DFT results

| formula | case | theory | computed minimum direct energy gap [eV] | measured |
|---|---|---|---|---|
| LiNbO3-type MgSiO3 | +1.5% uniaxial strain along [0001] | HSE06@PBE | 6.847 | unstrained MgSiO3 (enstatite, Pbca): band gap = 8.8 eV (300 K, normal-incidence specular reflectance) |